At the MS1 level, AgBSe2 (I-42d, no. 122) shows a direction-averaged hole mass m_h (harmonic mean) of 0.661 m_0.
At the vdW-DF-cx level, Au substituting for Ta (site 1 of 2) in 6R-TaSe2 (R3m) (1 in 8) shows a density of states within about 0.4 eV of the Fermi energy of 0.548 states/eV per atom.
According to DFT-r2SCAN, intermetallic PdAuAg4 (C2/m, no. 12) has a density of states within about 0.2 eV of the Fermi energy of 0.251 states/eV per atom.
According to HSE06+D3, a sheet of ZrSn2S2Se4 (Cm) (2 layers) has a calculated lowest direct band-gap energy E_dir of 1.637 eV.
At the DFT-r2SCAN level, a neutral vacancy on the P sublattice (VP) (site 3 of 3) in La6P5S (C2/m, no. 12) (36-atom simulation cell) shows a density of states within about 0.4 eV of the Fermi energy of 0.332 states/eV per atom.
According to DFT-r2SCAN, a Cl substitutional on S (Cl_{S}) (next to 1 Hf and 2 V) in a sheet of VHf2S4Te2 (1 out of 12) has a cell length a of 3.580 Å, a unit cell dimension b of 19.42 Å, a distance between the outermost atomic planes of 3.737 Å, an avg. dopant–NN distance (3 neighbors) of 2.646 Å and a per-atom area change ΔA/A_0 of 0.702 %.
According to DFT-r2SCAN, a vanadium substitutional on Ti (site 3 of 3) in Ti3Cr2CN4 (R3m, no. 160) (1 out of 12) (remark: doubtful) has an energy of substitution of 1.28 eV.
At the DFT-PBEsol level, a neutral vacancy on the N sublattice (VN) (next to 2 Al and 2 Ga) in indium gallium aluminum nitride In2GaAl2N5 (I-4m2, no. 119) (50-atom cell, chemical potentials of the pure elements) shows a formation enthalpy of 3.93 eV.
According to HSE12s, a neutral vacancy on the Hf sublattice (VHf) (next to 4 Se and 2 Te) in a sheet of HfSeTe (27-atom simulation cell) (remark: doubtful) has a valence band maximum below the vacuum level of 5.78 eV.
At the DFT-PBEsol level, a Ta substitutional on Hf (TaHf) in GeHfO3 (R3m, no. 160) (1 out of 9) shows a calculated max. energy gap near E_F of 3.240 eV and a calculated highest occupied to lowest unoccupied eigenvalue gap of 0.206 eV.
At the MACE-MPA-0 (machine-learned potential) level, a Se substitutional on S (SeS) (site 2 of 4) in yttrium sulfide Y5S7 (C2/m, no. 12) (1 out of 21) shows an energy of substitution of 0.47 eV.
At the DFT-HSE06 level, the hafnium molybdenum nitride Hf5MoN6 (P-6m2, no. 187) shows a density of states within about 0.4 eV of the Fermi energy of 0.298 states/eV per atom.
At the HISS level, P substituting for N (site 1 of 6) in Al3B4N6As (R3m) (4.17% P) shows a density of states within about 0.4 eV of the Fermi energy of 0.026 states/eV per atom.
At the SevenNet-l3i5 (machine-learned potential) level, Sc2KRbAs2O (I4mm, no. 107) shows a modulus of rigidity (Hill average) of 21.48 GPa, an isotropic Young's modulus in the Voigt–Reuss–Hill (VRH) scheme of 53.41 GPa, an elastic modulus C11 of 101.2 GPa, an elastic modulus C12 of 35.51 GPa, an elastic modulus C13 of 14.23 GPa and an elastic modulus C33 of 34.29 GPa.
According to DFT-r2SCAN, MgAl2Se4 (I-42m) has a calculated band-gap energy of 2.69 eV.
According to DFT-HSE06, an Al substitutional on Si (AlSi) in ThSi2-type yttrium disilicide (I41/amd, no. 141) (1 out of 20) has an energy of substitution of -0.25 eV.
According to vdW-DF-C09, a Mn substitutional on Mg (MnMg) (site 6 of 6) in intermetallic Mg4YCu (Cmmm, no. 65) (1 out of 32) (remark: doubtful: it includes the strain energy of another functional's geometry) has an energy of substitution of 1.34 eV.
At the HISS level, a two-dimensional (2D) nanosheet of PbGe2Br6 (C2/m, no. 12) (2L) shows a calculated lowest direct band-gap energy E_dir of 3.641 eV and a direction-averaged hole mass m_h (harmonic mean) of 2.141 m_0.
At the SevenNet-0 (machine-learned potential) level, the rubidium cobalt bismuth chloride RbCoBiCl6 (P312, no. 149) shows a lowest q = 0 optical phonon frequency ν_opt (minus sign if imaginary) of 33.24 cm-1.
According to HISS, the (010) surface of mercury zinc selenide HgZnSe2 (Cm, no. 8) (slab thickness = 4.1 Å) has a calculated band-gap energy of 2.77 eV.
At the DFT-PBEsol level, lithium orthoantimonate (P2/c, no. 13) (remark: doubtful) shows a direction-averaged hole mass m_h (harmonic mean) of 1.785 m_0.
At the DFT-r2SCAN level, MoSi2-type Pd2Hf shows a calculated band-gap energy of 0.00 eV.
At the mBEEF level, the zirconium vanadium boride ZrV2B2 (I4/mmm, no. 139) (remark: doubtful: it includes the strain energy of another functional's geometry) shows a heat of formation of -0.62 eV atom⁻¹.
According to DFT-PBEsol, a neutral Te vacancy (site 5 of 7) in W2Mo2STe7 (P3m1) (36-atom cell) has a net μ_spin per cell of 0.000 μ_B and a maximum site-projected spin moment of 0.000 μ_B.